rev-vdW-DF2 predicts that CCHCHCHC* → CHCHCHC* + C* on aluminum/copper-terminated θ-CuAl$_2$(101) (remark: the surface itself rearranges) has a breaking C–C bond length in the transition state of 2.24 Å, an abs(ν$_{imag}$) at the TS, rigid slab of 246 cm⁻¹, a Q$_{ads}$^TS (Bader, net) of -4.34 e and a ZPE difference between transition state and initial state of -0.07 eV.

ωB97X-D3(BJ) gives gaseous Fe(CO)4(PMe3)⁺ (doublet, cation of: tetracarbonyl(trimethylphosphine)iron) a shortest center-to-ligand Fe-C distance of 1.857 Å, a maximum Fe–C distance (central atom to ligand) of 1.883 Å, a d(Fe–P) of 2.269 Å, a minimum C-Fe-C angle of 91 deg, a largest C–Fe–C bond angle of 163 deg and a smallest angle between Fe–C and Fe–P bonds at the same Fe atom of 87 deg.